Calculated properties

- FeSi-type RuSi (P213), (001) surface, 4.7 Å film: DFT (PBE) E_vac − EF 4.57 eV
- HfSeTe (P3m1), sheet, 1 layer: PET-OMAD-S (machine-learned potential) (remark: doubtful: it includes the strain energy of another functional's geometry) formation enthalpy -1.05 eV/atom
- HfZr2TiN4 (R3m), neutral Ti vacancy, 32-atom cell, from the pure elements: DFT (PBEsol) formation energy 3.52 eV
- HfMoSi₂C₄ (P3m1, No. 156): DFT (PBE) lattice parameter a 3.236 Å, c 11.02 Å
- (010) PbSn₃O₈ surface (Cmmm, No. 65), 6.8 Å film: SevenNet-0 (machine-learned potential) surface energy γ 0.68 J/m2
- BaHCl, (100) surface slab, about 9 Å thick, with Pb for the outermost Ba: PBE0@PBE CBM depth below vacuum 2.17 eV
- AlB₂P₃ (Cmc2₁, No. 36): hybrid DFT (HSE06) calculated largest energy gap near the Fermi level 1.838 eV, calculated HOMO-LUMO gap 1.838 eV
- ZrTiN (Cmmm), (010) surface, 15.4 Å film: DFT (PBE) surface energy γ 2.42 J/m2
- Ge₉Si (R3m, No. 160), neutral vacancy on the germanium sublattice (V_Ge) (site 2 of 9), 30-atom cell, Si-rich: DFT (PBE) (remark: doubtful: it includes the strain energy of another functional's geometry) formation energy 1.89 eV
- MoN (P6₃/mmc, No. 194), neutral vacancy on the molybdenum sublattice (V_Mo) (site 2 of 2), 32-atom cell: DFT (r2SCAN) avg. 1NN radial relaxation around the defect (+ outward, − inward) 0.005 Å, maximum host-atom displacement Δr_max 0.095 Å
- W₃Mo₂Si₁₀ (Fmmm, No. 69): MACE-MPA-0 (machine-learned potential) formation enthalpy -0.42 eV/atom
- (100) ScVSn₂ surface (Pmn2₁, No. 31), 4.2 Å film: DFT (PBEsol) surface energy γ 1.05 J/m2
- W₃Au (Fm3̄m, No. 225): DFT (r2SCAN) mean nearest-neighbor separation 2.770 Å, lattice parameter a 6.396 Å, avg. distance from Au to its 8 NNs 2.770 Å, avg. distance from W to its 8 NNs 2.770 Å
- Sc₃In₂N₅ (C2/m, No. 12), indium-site cobalt (Co_In), 1 in 6: DFT (PBEsol) (remark: doubtful: it includes the strain energy of another functional's geometry) substitutional energy 0.98 eV
- ZrTiH2 (Pmmm), neutral Zr vacancy, 32-atom cell, from the pure elements: rev-vdW-DF2 (remark: doubtful: it includes the strain energy of another functional's geometry) formation energy 2.04 eV
- Hf₅C₂N₃ (C2/m, No. 12), nitrogen-site boron (B_N) (site 2 of 2), 1 in 9: rSCAN D(E) averaged from about 0.4 eV below to about 0.4 eV above EF 0.228 states/eV per atom
- (0001) MoRu₃ surface (P6₃/mmc, No. 194), 4.3 Å film: DFT (PBEsol) mean nearest-neighbor separation 2.502 Å, distance between the top and bottom atomic planes of the slab 1.985 Å, separation of the closest pair of atoms 2.502 Å
- Ga₄AsN₃ (P4̄3m, No. 215): DFT (PBE) calculated HOMO-LUMO gap 0.000 eV
- KCl, (110) surface slab, about 11 Å thick: DFT (PBE) ionization potential (IP) 5.77 eV
- Ir₂GeSi (P2₁, No. 4): DFT (PBE) V/N 14.3 Å³ per atom
- NiZnSn₈ (C222, No. 21): DFT (PBE) V/N 24.9 Å³ per atom
- TiPtSi2 (Pmc21), (010) surface, 9.4 Å film: DFT (LDA) D(E) averaged from about 0.2 eV below to about 0.2 eV above EF 0.602 states/eV per atom
- (110) FeCo₄ surface (I4/mmm, No. 139), 7.1 Å film: EAM (force field) surface energy γ 2.00 J/m2
- Fe₂Co₄InSb (R3̄m, No. 166), indium-site mercury (Hg_In), 1 in 4: DFT (PBE) lattice parameter a 4.244 Å, c 20.76 Å, mean dopant-site bond length (CN = 14) 2.776 Å, atomic volume change ΔΩ/Ω0 0.060 %
- Ta₄NbC₅ (C2/m, No. 12): AM05 D(E) averaged from about 0.4 eV below to about 0.4 eV above EF 0.319 states/eV per atom
- TiNb3Al2C2 (P3m1), Zn substituting for Al (next to 6 Al, 3 Nb and 3 Ti), 1 in 8: DFT (PBEsol) substitutional energy 0.68 eV
- Y₂NiPtSb₂ (P4̄m2, No. 115): r2SCAN+rVV10 incompressibility 105 GPa
- SnSi₂Ge₃ (I4̄m2, No. 119), silicon-site gallium (Ga_Si), under +1% of biaxial strain in the (001) plane, 25% Ga: DFT (PBEsol) lattice parameter a 4.085 Å, c 17.26 Å, mean dopant-site bond length (CN = 4) 2.458 Å, atomic volume change ΔΩ/Ω0 1.109 %
- IrNi₇Ge₂Si₆ (Pm, No. 6), neutral silicon on the germanium site (Si_Ge) (next to 1 Ir, 5 Ni and 2 Si), 32-atom cell: DFT (PBE) avg. 1NN radial relaxation around the defect (+ outward, − inward) -0.042 Å, maximum host-atom displacement Δr_max 0.073 Å
- ScTaB4 (Pmmm): RPBE D(E) averaged from about 0.4 eV below to about 0.4 eV above EF 0.117 states/eV per atom
- (100) HfNi₂Si₂ surface (I4/mmm, No. 139), 3.8 Å film: DFT (PBEsol) E_vac − EF 4.34 eV
- alpha-quartz SiO2 (P3121), (0001) surface, 7.4 Å film: DFT (PBE) CBM depth below vacuum 4.97 eV [lab value: SiO2 (amorphous): electron affinity 0.9 eV (300 K, approximate)]